Q: What does r2SCAN on r2SCAN+rVV10 geometries give for a surface Al atom (bonded to 3 O, and to N of the adsorbate; 0.4 Å above the adsorbate-free surface's top heavy atom) beside intact adsorbed NH on clean α-Al2O3(0001) slab (coverage 0.73 per nm²)?
A: The Bader charge of Al (ground state) is 2.44 e and the Bader charge of Al (with the core hole, counting its charge) is 2.85 e.